Computed values

r²SCAN+rVV10 gives NiCp2 adsorbed on β-Si3N4(0001) with 6.0 NH2 and 6.0 NH per nm² (not dissociated, surface concentration 0.67E14 cm-2) a shortest nonbonded distance from adsorbate Ni to surface H of 3.18 Å and a largest change in Ni-C bond length on adsorption of 0.019 Å.